amorphous phase of In-Ga-Zn-O with 3:1:1 cation stoichiometry, O atom (neighbours In at 2.08 Å (which has 5 O), In at 2.20 Å (6 O), In at 2.22 Å (5 O), In at 2.34 Å (5 O); 2.47 Å from the defect) at an O vacancy (charge +2; the missing O was bonded to 3 In and 1 Zn; nearest metals In at 2.2 Å, In at 2.4 Å, Zn at 2.7 Å, In at 2.7 Å and Zn at 2.9 Å), convolved with a 1 eV broadening function, energies calibrated on the observed peak of ZnO
functional: r²SCAN with a full core hole
remark: such values missed their lab check; a learned potential made the glass
leading-edge position of the O K-edge XAS at σ_abs = 0.25 Mb: 531.38 eV
center of gravity of the O K-edge absorption from 528 to 548 eV: 538.36 eV
energy position of peak 1 of 2 in the O K-edge X-ray absorption near-edge structure: 532.9 eV
photon energy of O K-edge absorption peak 2 of 2: 540.6 eV

amorphous In-Zn oxide (In:Zn = 1:2), O atom (neighbours Zn at 1.93 Å (which has 4 O), Zn at 1.96 Å (4 O), In at 2.17 Å (6 O), In at 2.35 Å (6 O)), defect-free, quenched sample 3, 1 eV broadening, energy scale calibrated to ZnO's measured peak
functional: LAK with a full core hole on r²SCAN geometries
remark: such values missed their lab check; a learned potential made the glass
leading-edge position of the O K-edge XAS at σ_abs = 0.25 Mb: 531.44 eV
center of gravity of the O K-edge absorption from 528 to 548 eV: 538.54 eV
energy position of peak 1 of 4 in the O K-edge X-ray absorption near-edge structure: 533.5 eV
photon energy of O K-edge absorption peak 2 of 4: 536.6 eV
hν at O K-edge XAS peak 3 of 4: 538.4 eV
X-ray absorption peak energy Ep (O K edge, 4th of 4 peaks): 543.5 eV